Simulation summary

Within r²SCAN+D3(BJ), C6H12AgN2O8 (P-1) (at 4 GPa) is found to have a d_max from H to its first coordination shell of 1.089 Å and a dilatation ΔV/V of -13.38 %.

C2H4N2Se2 (P21/c) (at p = 2 GPa) was studied in HSE06+D3, where its d_max from H to its first coordination shell equals 1.086 Å and its dilatation ΔV/V equals -13.20 %.

Within r²SCAN+D3(BJ), C6H14O5 (C2) (at p = 4.5 GPa) is found to have a d_max from H to its first coordination shell of 1.099 Å and a dilatation ΔV/V of -14.17 %.

Within r²SCAN+D3(BJ), C9H7As3 (P-1) (at p = 4 GPa) is found to have a d_max from H to its first coordination shell of 1.088 Å and a dilatation ΔV/V of -22.25 %.

C4H5NO3 (P212121) (at p = 3 GPa) was studied in HSE06+D3, where its d_max from H to its first coordination shell equals 1.090 Å and its dilatation ΔV/V equals -13.58 %.

Within r²SCAN+D3(BJ), C20H10N4O2 (P-1) (at 1 GPa) is found to have a d_max from H to its first coordination shell of 1.084 Å and a dilatation ΔV/V of -5.235 %.

Within DFT-r2SCAN, CsH5P2O8 (P-1) (biaxially strained by +1.5% in the (100) plane) is found to have a d_max from H to its first coordination shell of 1.054 Å.

Within r²SCAN+D3(BJ), C12H4I4O2S4 (P-1) (at p = 1.5 GPa) is found to have a d_max from H to its first coordination shell of 1.079 Å and a dilatation ΔV/V of -8.178 %.

C20H20AsF6O4S12 (P-1) (at p = 1 GPa) was studied in rVV10, where its d_max from H to its first coordination shell equals 1.101 Å and its dilatation ΔV/V equals -5.247 %.

C9H7N5 (P-1) (at p = 3 GPa) was studied in HSE06+D3, where its d_max from H to its first coordination shell equals 1.087 Å and its dilatation ΔV/V equals -14.19 %.

C8H7BrO2Ru (P-1) (at p = 2 GPa) was studied in r²SCAN+D3(BJ), where its d_max from H to its first coordination shell equals 1.091 Å and its dilatation ΔV/V equals -12.13 %.

C6H3Cl3 (C2/c) (at p = 4 GPa) was studied in HSE06+D3, where its d_max from H to its first coordination shell equals 1.079 Å and its dilatation ΔV/V equals -20.82 %.

C20H16Br2 (P-1) (biaxially strained by -0.8% in the (001) plane) was studied in HSE06+D3, where its d_max from H to its first coordination shell equals 1.086 Å and its perpendicular strain ε⊥ along the (001) normal equals 0.224 %.

C4H7BrINTe2 (Cc) (-1% uniaxial strain along [001]) was studied in DFT-HSE06, where its d_max from H to its first coordination shell equals 1.095 Å and its average transverse strain equals 0.128 %.

Within HSE06+D3, C6H4F8N2O6 (P-1) (at p = 2 GPa) is found to have a d_max from H to its first coordination shell of 1.090 Å and a dilatation ΔV/V of -10.76 %.

Within HSE06+D3, C4H6N4O3S2 (P-1) (at p = 3 GPa) is found to have a d_max from H to its first coordination shell of 1.091 Å and a dilatation ΔV/V of -12.71 %.

Within HSE06+D3, C10H6Te2 (P-1) is found to have a d_max from H to its first coordination shell of 1.085 Å.

C8H6N2O2Te4 (P-1) (at p = 8 GPa) was studied in r²SCAN+D3(BJ), where its d_max from H to its first coordination shell equals 1.090 Å and its dilatation ΔV/V equals -24.03 %.

Within r²SCAN+D3(BJ), C2H6N10O2 (P-1) (at p = 2 GPa) is found to have a d_max from H to its first coordination shell of 1.060 Å and a dilatation ΔV/V of -7.528 %.

C12H8AgN5O3 (C2) (at p = 4.5 GPa) was studied in r²SCAN+D3(BJ), where its d_max from H to its first coordination shell equals 1.079 Å and its dilatation ΔV/V equals -15.77 %.

C14H14N4O4 (P-1) (at p = 0.5 GPa) was studied in HSE06+D3, where its d_max from H to its first coordination shell equals 1.093 Å and its dilatation ΔV/V equals -3.371 %.

Within HSE06+D3, C6H16O14 (P-1) (at 1 GPa) is found to have a d_max from H to its first coordination shell of 1.004 Å and a dilatation ΔV/V of -2.806 %.

C8H7Cl4N2O2 (P21/m) (at p = 3 GPa) was studied in r²SCAN+D3(BJ), where its d_max from H to its first coordination shell equals 1.089 Å and its dilatation ΔV/V equals -11.31 %.

Si2H2Cl4 (P21/c) (uniaxially strained by +1.5% along [001]) was studied in r²SCAN+rVV10, where its d_max from H to its first coordination shell equals 1.475 Å.